crystal; system; theory; remark; result
wurtzite-type GaN with beryllium substituted on 25% and zirconium on 25% of the cation sites; single-domain, fully relaxed Ga24Be12Zr12N48 supercell, one special quasi-random structure; HSE06; the same calculation in r2SCAN+rVV10 missed its lab check; "piezoelectric constant d33 10.3 pm/V; piezoelectric constant d31 -3.4 pm/V; piezoelectric constant d15 0.0 pm/V; piezoelectric constant d33,f of a clamped film (along c) 7.31 pm/V"
SiO2(101) (α-cristobalite, 4.9 single silanols/nm²); "band of the Si-O stretch of O bonded to Si and Y (the lower in wavenumber of 2 such; one mode per cell) at the reacting site before the step Y-O-H* + HfCl4 → Y-O-HfCl3* + HCl (earlier: YCp3 binds at O-H and loses Cp as CpH, then H2O replaces the grafted group's Cp with OH, releasing CpH (twice)), computational cell 1.6 nm² in area"; r2SCAN+rVV10; one OH had gained or lost an atom beforehand, which the equation doesn't show; mean length of the stretching bonds 1.586 Å
amorphous gallium-zinc oxide (5:1 Ga:Zn); "O atom (bonded to 3 Ga; 3.79 Å from the defect) at an O vacancy (charge +2; the missing O was bonded to 3 Ga; nearest metals Ga at 2.0 Å, Ga at 2.1 Å, Ga at 2.7 Å, Ga at 2.9 Å and Ga at 3.3 Å)"; HSE06 on r2SCAN geometries; "such values missed their lab check; a learned potential made the glass; includes a lasting rearrangement of the glass"; quadrupole coupling C_Q of ¹⁷O -4.87 MHz
the reaction Mo(PF3)6* → Mo(PF3)5* + PF3* on Si-terminated tetragonal MoSi2(112) precovered with 1.8 PF3 per nm²; 1.65 nm² cell; rev-vdW-DF2; counts from the reactant's rearranged layer; "Mo-P distance in the transition state (breaking bond) 3.52 Å; magnitude of the transition state's imaginary frequency (rigid slab) 44 cm-1; net Bader charge on the adsorbate in the transition state -0.33 e; zero-point correction to the forward barrier -0.05 eV"